{"compound": "Mn5Rh", "space_group": "P-62m", "system": "(10-10) surface, 15.1 Å film", "method": "WC", "electronic DOS in a window of about ±0.2 eV centered on the Fermi energy [states/eV per atom]": 1.280}
{"compound": "orthorhombic Ru2GdB2 (010) surface", "space_group": "Fddd, #70", "system": "thickness t = 4.4 Å", "method": "HSEsol", "remark": "doubtful: it includes the strain energy of another functional's geometry", "surface energy per unit area [J/m^2]": 2.25}